Calculated properties

Within transition-state theory on rev-vdW-DF2//r2SCAN+rVV10, the reaction CoCp2 → Co(C5H5)* + C5H5* (CoCp2 = bis(cyclopentadienyl)cobalt) at a full inhibitor layer of (dimethylamino)trimethylsilane (bound by SiMe3(NMe2) → SiC5H14N* + ½ H2; 2.0 per nm²), less one molecule per cell, on clean Co(0001) surface (1.47 nm² slab cell, gas phase at 10 Pa) (remark: not checked against measurements; from a constrained structure, not a true saddle; the inhibitors move aside, over an unknown barrier; with estimated vibrations) is found to have a lg(r_net / s⁻¹) per site, competing pathways excluded, T = 150 °C of -2.6, a lg(r_net / s⁻¹) per site, competing pathways excluded, T = 250 °C of -2.1 and a lg(r_net / s⁻¹) per site, competing pathways excluded, T = 350 °C of -1.9.
The reaction [C5H7O2]* + HfCp(OMe)3 → OMe* + [C5H7O2]Hf(C5H5)(OMe)2 (HfCp(OMe)3 = (cyclopentadienyl)trimethoxohafnium) at a full inhibitor layer of acetylacetone (enol) (bound by Hacac + NH2* → C5H7O2* + NH3; 3.4 per nm²), less one molecule per cell, on amorphous Si3N4 with 4.3 NH2 and 4.3 NH per nm² (1.16 nm² cell, gas at 10 Pa) was studied in transition-state theory on rev-vdW-DF2//r2SCAN+rVV10 (remark: not checked against measurements; an unconfirmed saddle; its edge-sharing tetrahedra may be unusually reactive; one patch of a glass that a learned potential made; the slab has a lower form; with estimated vibrations), where its lg(r_net / s⁻¹) per site, competing pathways excluded, T = 150 °C equals -31.2, its lg(r_net / s⁻¹) per site, competing pathways excluded, T = 250 °C equals -26.3 and its lg(r_net / s⁻¹) per site, competing pathways excluded, T = 350 °C equals -23.0.
The reaction OH* + phenol → OPh* + H2O on amorphous Al2O3 surface with an OH density of 7.2 nm⁻² (1.11 nm² slab cell, gas phase at 10 Pa) was studied in transition-state theory on HSE06-D3(BJ)//r2SCAN+rVV10 (remark: r2SCAN+rVV10 missed its lab check on sticking probabilities; includes a surface proton's move; one patch of a glass that a learned potential made; other bonds change too; the slab has a lower form), where its lg(r_net / s⁻¹) per site, competing pathways excluded, T = 150 °C equals 1.9, its lg(r_net / s⁻¹) per site, competing pathways excluded, T = 250 °C equals 3.1, its lg(r_net / s⁻¹) per site, competing pathways excluded, T = 350 °C equals 2.4 and its lg(r_net / s⁻¹) per site, competing pathways excluded, T = 450 °C equals 1.9.
Within transition-state theory on optB88-vdW//r2SCAN+rVV10, the reaction [CH3O3S]* + Mo(CO)6 → [CH3O3S]Mo(CO)5* + CO at a full inhibitor layer of methanesulfonic acid (bound by MeSO3H → CH3SO3* + ½ H2; 5.9 per nm²), less one molecule per cell, on bare Mo(110) (1.54 nm² cell, gas at 10 Pa) (remark: not checked against measurements; the reference layer relaxed to a lower form; with estimated vibrations) is found to have a lg(r_net / s⁻¹) per site, competing pathways excluded, T = 150 °C of -9.1, a lg(r_net / s⁻¹) per site, competing pathways excluded, T = 250 °C of -8.1 and a lg(r_net / s⁻¹) per site, competing pathways excluded, T = 350 °C of -7.3.
The reaction Hf(NMe2)4 → C8H23HfN4* + H* (by C-H scission; Hf(NMe2)4 = tetrakis(dimethylamido)hafnium) at a full inhibitor layer of 1-octanethiol (bound by OctSH → C8H17S* + ½ H2; 6.1 per nm²), less one molecule per cell, on clean Cu(111) surface (1.48 nm² slab cell, gas phase at 10 Pa) was studied in transition-state theory on r2SCAN+rVV10 (remark: not checked against measurements; from a constrained structure, not a true saddle; the final products' energy is unknown; with estimated vibrations), where its lg(r_net / s⁻¹) per site, competing pathways excluded, T = 150 °C equals -52.1, its lg(r_net / s⁻¹) per site, competing pathways excluded, T = 250 °C equals -43.2 and its lg(r_net / s⁻¹) per site, competing pathways excluded, T = 350 °C equals -37.1.
Within transition-state theory on r2SCAN+rVV10, the reaction MoO2Cl2 → MoO2Cl2* (in which the surface's O-Si bond parts) at a full inhibitor layer of aniline (bound by aniline → C6H6N* + H*; 1.4 per nm²) on amorphous SiO2 after drying, with exposed, strained Si and a free OH coverage of 1.4 per nm² (1.45 nm² slab cell, gas phase at 10 Pa) (remark: not checked against measurements; one patch of a glass that a learned potential made; the product can fall back, so it assumes a further step that takes 1 s; the slab has a lower form; with estimated vibrations) is found to have a lg(r_net / s⁻¹) per site, competing pathways excluded, T = 250 °C of -3.3, a lg(r_net / s⁻¹) per site, competing pathways excluded, T = 400 °C of -5.8 and a lg(r_net / s⁻¹) per site, competing pathways excluded, T = 550 °C of -7.3.
Within transition-state theory on rev-vdW-DF2//r2SCAN+rVV10, the reaction [C2H3O2]* + Ru(EtCp)(dmpd) → dmpd* + [C2H3O2]Ru(EtCp)* (Ru(EtCp)(dmpd) = (2,4-dimethylpentadienyl)(ethylcyclopentadienyl)ruthenium) at a full inhibitor layer of acetic acid (bound by AcOH → C2H3O2* + ½ H2; 7.6 per nm²) on bare Ru(0001) (1.57 nm² cell, gas at 10 Pa) (remark: not checked against measurements; a surface atom is drawn up, over an unknown barrier; from a constrained structure, not a true saddle; its electronic state is in doubt; the final products' energy is unknown; with estimated vibrations) is found to have a lg(r_net / s⁻¹) per site, competing pathways excluded, T = 150 °C of -96.8, a lg(r_net / s⁻¹) per site, competing pathways excluded, T = 250 °C of -78.5 and a lg(r_net / s⁻¹) per site, competing pathways excluded, T = 350 °C of -66.1.
Within transition-state theory on optB88-vdW//r2SCAN+rVV10, the reaction Hf(NEtMe)4 → C12H31HfN4* + H* (by C-H scission; Hf(NEtMe)4 = tetrakis(ethylmethylamido)hafnium) at a full inhibitor layer of trimethoxy(propyl)silane (bound by Si(nPr)(OMe)3 → SiC5H13O2* + CH2O* + ½ H2; 2.0 per nm²), less one molecule per cell, on bare W(110) (1.48 nm² cell, gas at 10 Pa) (remark: not checked against measurements; an unconfirmed saddle; assumes that the H is carried off; the reference layer relaxed to a lower form; with estimated vibrations) is found to have a lg(r_net / s⁻¹) per site, competing pathways excluded, T = 150 °C of 3.3, a lg(r_net / s⁻¹) per site, competing pathways excluded, T = 250 °C of 2.4 and a lg(r_net / s⁻¹) per site, competing pathways excluded, T = 350 °C of 0.9.
Within transition-state theory on rev-vdW-DF2//r2SCAN+rVV10, the reaction MoOF4 → MoOF3* + F* (opening one of the surface's Si-Si bonds) on Si(100)-(2×1), with one H on each dimer atom (1.18 nm² cell, gas at 10 Pa) (remark: this method missed its lab check on sticking probabilities; a lower path may exist; a spin crossing wasn't calculated; a structure isn't fully relaxed; an electron probably moves on adsorption; the product can fall back, so it assumes a further step that takes 1 s; with estimated vibrations) is found to have a lg(r_net / s⁻¹) per site, competing pathways excluded, T = 150 °C of -10.4, a lg(r_net / s⁻¹) per site, competing pathways excluded, T = 250 °C of -9.8, a lg(r_net / s⁻¹) per site, competing pathways excluded, T = 350 °C of -10.3 and a lg(r_net / s⁻¹) per site, competing pathways excluded, T = 450 °C of -10.6.
The reaction O-H* + MoO2Cl2 → O-MoO2Cl* + HCl at a full inhibitor layer of trimethoxy(propyl)silane (bound by Si(nPr)(OMe)3 + H* → SiC5H13O2* + CH4O; 2.3 per nm²), less one molecule per cell, on hydroxylated monoclinic ZrO2(-111) facet bearing 4.5 bridging OH groups per square nanometer (1.33 nm² slab cell, gas phase at 10 Pa) was studied in transition-state theory on ωB97M-V//r2SCAN+rVV10 (remark: not checked against measurements; an unconfirmed saddle; with estimated vibrations), where its lg(r_net / s⁻¹) per site, competing pathways excluded, T = 250 °C equals 4.2, its lg(r_net / s⁻¹) per site, competing pathways excluded, T = 400 °C equals 4.2 and its lg(r_net / s⁻¹) per site, competing pathways excluded, T = 550 °C equals 4.1.
The reaction O-H* + HfCp2Cl2 → O-Hf(C5H5)2Cl* + HCl (HfCp2Cl2 = dichlorobis(cyclopentadienyl)hafnium) at a full inhibitor layer of bis(dimethylamino)dimethylsilane (bound by SiMe2(NMe2)2 + H* → SiC4H12N* + C2H7N; 1.7 per nm²) on amorphous HfO2 surface with an OH density of 6.7 nm⁻² (1.19 nm² slab cell, gas phase at 10 Pa) was studied in transition-state theory on rev-vdW-DF2//r2SCAN+rVV10 (remark: not checked against measurements; from a constrained structure, not a true saddle; one patch of a glass that a learned potential made; with estimated vibrations), where its lg(r_net / s⁻¹) per site, competing pathways excluded, T = 150 °C equals -15.2, its lg(r_net / s⁻¹) per site, competing pathways excluded, T = 250 °C equals -12.0 and its lg(r_net / s⁻¹) per site, competing pathways excluded, T = 350 °C equals -9.9.
Within transition-state theory on HSE06-D3(BJ)//r2SCAN+rVV10, the reaction C4H10O3P* + H2 → BuPO3H2 + H* at a full inhibitor layer of butylphosphonic acid (bound by BuPO3H2 + OH* → PC4H10O3* + H2O; 4.7 per nm²) on amorphous Ta2O5 surface with an OH density of 4.7 nm⁻² (1.27 nm² slab cell, gas phase at 10 Pa) (remark: r2SCAN+rVV10 missed its lab check on layers' densities and losses; one patch of a glass that a learned potential made; the loss may only thin the layer; the reference surface relaxed to a lower form; the slab has a lower form) is found to have a lg(r_net / s⁻¹) per site, competing pathways excluded, T = 150 °C of -19.8, a lg(r_net / s⁻¹) per site, competing pathways excluded, T = 250 °C of -13.9, a lg(r_net / s⁻¹) per site, competing pathways excluded, T = 350 °C of -9.9 and a lg(r_net / s⁻¹) per site, competing pathways excluded, T = 450 °C of -7.0.